wurtzite CdO in P6<sub>3</sub>mc, #186, +1% biaxial strain in the (0001) plane by DFT-PBEsol -> length of lattice vector a 3.674 Å, length of lattice vector c 5.577 Å, density 6.542 g cm⁻³, avg. NN distance r<sub>NN</sub> 2.194 Å, smallest first-neighbour distance of cadmium 2.194 Å, longest Cd bond length in the first coordination shell 2.227 Å [measured: unstrained CdO (Fm-3m): density 8.15 g/cm³ (293 K, crystalline)]